Q: What does PBEsol+DMFT give for intermetallic Sc3Rh2Ag (110) [P4/mmm, No. 123] (slab thickness = 4.5 Å)?
A: The calculated VBM–CBM gap is 0.00 eV.

Task: estimate the HISS+SOC result for Sb2OS2 (100) [Cmc21, No. 36] (slab thickness = 7.7 Å) (remark: doubtful: the cells may differ in a second way, such as a distortion that only some of them made, so their differences needn't come from the stated change).
Answer: calculated VBM–CBM gap 2.35 eV